Simulation summary

[DFT-r2SCAN] Sc2AlGaN4 (Cm) (remark: doubtful: it includes the strain energy of another functional's geometry): formation energy from the elements = -1.41 eV atom⁻¹
[DFT (LDA)] Zr2N (No. 136): electronic DOS in a window of about ±0.4 eV centered on the Fermi energy = 0.536 states/eV per atom
[DFT-PBEsol] WTaN2 (No. 187), neutral missing W atom (V(W)), 36 atoms/cell: average nearest-neighbor outward relaxation at the defect site = 0.054 Å, largest displacement of a host atom = 0.123 Å
[DFT-r2SCAN] MoTiLa2N4 (No. 187): electronic DOS in a window of about ±0.4 eV centered on the Fermi energy = 0.251 states/eV per atom
[WC] PbSe, 2D sheet: reciprocal of the direction-averaged inverse hole effective mass = 0.133 m₀
[DFT-PBEsol] NiCoTiSi6 (No. 156), neutral Co-on-Ni antisite defect (Co(Ni)), 36 atoms per supercell, pure elements as reference: formation energy E_f = -0.36 eV
[PBE+rVV10L] SiC (P63/mmc): electronic DOS in a window of about ±0.2 eV centered on the Fermi energy = 0.116 states/eV per atom
[B3LYP] AlYO3 (No. 148): calculated energy gap = 6.89 eV
[HSE06@PBE] GeSi4 (No. 12): calculated direct band gap = 1.506 eV
[PBE+D3(BJ)] BiSbS3 (R3m): V/N = 24.6 A^3/atom
[revPBE] PtIrGeSi (010) surface (No. 11), 3.6 Å thick film: calculated energy gap = 0.00 eV
[PBE+D4] Mg2AsH (No. 123), Se-for-As substitution (Se(As)), substituted fraction x = 1/8: electronic DOS in a window of about ±0.4 eV centered on the Fermi energy = 0.065 states/eV per atom